CoCu$_3$Ti$_4$ [I4mm, #107] was studied in HSE06, where its DOS near E$_F$ (about ±0.2 eV) equals 0.547 states/eV per atom. Pt$_8$Ta [I4/mmm, #139] was studied in r2SCAN, where its formation energy from the elements equals -0.44 eV/atom. Within WC, the neutral Sc vacancy (V$_{\mathrm{Sc}}$) (site 2 of 2) in S$_3$Sc$_2$ [C2/c, #15] (supercell of 30 atoms, under scandium-rich conditions) (remark: doubtful: it includes the strain energy of another functional's geometry) is found to have an E$_{form}$ of 8.54 eV. Within CAM-B3LYP, neutral O in an interstitial position (O$_{\mathrm{i}}$) in Mo$_2$STe$_3$ [P3m1, #156] (36 atoms per supercell) is found to have a theoretical electronic gap between occupied and empty levels of 0.000 eV. Within HSE06, the neutral O vacancy (V$_{\mathrm{O}}$) in Na$_2$O$_3$S [P$\bar{3}$, #147] (36 atoms per supercell) is found to have a theoretical widest DOS gap near the Fermi level E$_F$ of 4.201 eV and a theoretical electronic gap between occupied and empty levels of 4.201 eV. Within r2SCAN, Hf replacing La (Hf$_{\mathrm{La}}$) in Ge$_2$LaRu$_2$Sr [P4mm, #99] (1 in every 4 substituted) is found to have a DOS near E$_F$ (about ±0.4 eV) of 0.601 states/eV per atom. Within HSE06, neutral N in an interstitial position (N$_{\mathrm{i}}$) in monoclinic C$_5$V$_6$ [C2/m, #12] (33 atoms per supercell) is found to have a DOS near E$_F$ (about ±0.4 eV) of 0.367 states/eV per atom. F substituting for N in MgMoN2 [P63/mmc] (1 in 16) was studied in HSE06, where its theoretical electronic gap between occupied and empty levels equals 0.000 eV. AuBaMg (101) [P4/nmm, #129] (7.9 Å thick layer) was studied in r2SCAN, where its work function Φ equals 3.30 eV. CoGe$_2$Zr$_2$ (010) [C2/m, #12] (5.9 Å thick layer) was studied in PBEsol, where its work function Φ equals 4.23 eV. Within r2SCAN, a neutral As-on-Ag antisite defect (As$_{\mathrm{Ag}}$) in Ag$_2$As$_2$CaSr [P$\bar{3}$m1, #164] (24-atom host supercell, chemical potentials taken from the elemental phases) is found to have an E$_{form}$ of 0.93 eV. Within HSE06, Ag$_2$AlInSc$_4$ (10$\bar{1}$0) [R$\bar{3}$m, #166] (7.0 Å thick layer) (remark: doubtful: it includes the strain energy of another functional's geometry) is found to have a γ$_{surf}$ of 1.44 J/m². SiSn (001) [I2$_1$3, #199] (slab thickness 3.6 Å, H-passivated) was studied in PET-OMat-S (machine-learned potential), where its E$_{surf}$ with the bulk solid and H$_2$ molecules as reference states equals 0.073 J/m². Within r2SCAN, a neutral Pt-on-Ge antisite in Ti3Pt3Ge2Si [Imm2] (36-atom cell) is found to have a mean radial displacement of the defect's first coordination shell (positive outward) of 0.135 Å and a greatest distance moved by any host atom of 0.143 Å. Within DSH, ScIn2Al2N5 [Cm] is found to have a theoretical band gap of 3.08 eV. Within HSE06, a neutral Te-on-Se antisite (site 1 of 3) in Pb6SSe3Te2 [P4mm] (24-atom cell) is found to have a mean radial displacement of the defect's first coordination shell (positive outward) of 0.027 Å and a greatest distance moved by any host atom of 0.133 Å. Within LDA, AlBaPdZn (11$\bar{2}$0) [R3m, #160] (10.9 Å thick layer) is found to have a work function Φ of 2.99 eV. BaS$_4$Se$_2$Ta$_2$ [Cm, #8] was studied in r2SCAN, where its average volume per atom equals 28.0 Å^3/atom. Within PBEsol, the (110) surface of CoPt2Ni [P4/mmm] (3.8 Å film) is found to have a γ$_{surf}$ of 2.49 J/m². ThCr2Si2-type Co$_2$Si$_2$Sr (100) (3.9 Å thick layer) was studied in mBEEF (remark: doubtful: it includes the strain energy of another functional's geometry), where its γ$_{surf}$ equals 1.63 J/m². The (010) surface of CaMn2Bi2 [P21/m] (8.1 Å film) was studied in r2SCAN (remark: not the ground state), where its work function Φ equals 3.76 eV. Within r2SCAN+rVV10, CoO$_3$Te (001) [Pnma, #62] (10.5 Å thick layer) (remark: not the ground state) is found to have an IP of 5.19 eV. Within HSE06, N replacing O (N$_{\mathrm{O}}$) in KLi$_3$O$_{12}$Ta$_4$ [Im$\bar{3}$, #204] (1 in every 24 substituted) is found to have a theoretical electronic gap between occupied and empty levels of 1.729 eV, a M$_{tot}$ per cell of 1 μ_B and a largest single-site spin moment (m$_{max}$) of 0.543 μ_B. A neutral Nb self-interstitial (Nb$_{\mathrm{i}}$) in Ba$_3$KNb$_4$O$_{12}$ [P4/mmm, #123] (40 atoms per supercell) was studied in HSEsol, where its DOS near E$_F$ (about ±0.4 eV) equals 0.220 states/eV per atom.